{"formula": "PdCa3Sr", "sg": "#123", "xc": "PBEsol", "net magnetization [μ_B/atom]": 0.00}
{"formula": "Ba3Co(CN)3", "sg": "P63/m", "case": "temperature: 300", "xc": "Boltzmann equation in PET-OMat, on a structure that the potential relaxed and DFT didn't", "mean phonon thermal conductivity κph at 300 K from the Peierls-Boltzmann equation with a learned interatomic potential [W/(m·K)]": 2.23, "κph at 300 K along the most thermally conductive direction, from the BTE using a machine learning potential (MLP) [W/(m·K)]": 3.39, "lattice contribution to the thermal conductivity at 300 K, minimized over direction (Boltzmann equation, ML interatomic potential) [W/(m·K)]": 1.65, "highest-to-lowest directional ratio of lattice thermal conductivity κl at 300 K obtained by solving the BTE with a machine learning potential (MLP)": 2.05, "average lattice thermal conductivity without isotope scattering at 300 K from the Boltzmann transport equation with a machine-learned interatomic potential [W/(m·K)]": 2.24, "avg. phonon linewidth/frequency (300 K, BTE, ML potential) [%]": 4.3}
{"formula": "Ta3CAs", "sg": "#63", "case": "(130) face", "xc": "r2SCAN", "γ_surf [J m⁻²]": 1.36}
{"formula": "Hf2N2Se", "sg": "#164", "case": "temperature: 300", "xc": "Boltzmann equation in PET-MAD, on a structure that the potential relaxed and DFT didn't", "off-diagonal fraction κOD/κL at 300 K (phonon Boltzmann transport, MLFF) [%]": 1, "fractional four-phonon scattering rate Γ4/Γ_tot of heat-carrying phonons at 300 K from the Boltzmann transport equation (BTE) using an ML interatomic potential [%]": 12, "MLIP-BTE mean free path Λ50 at 50% thermal conductivity accumulation at 300 K [nm]": 20.5}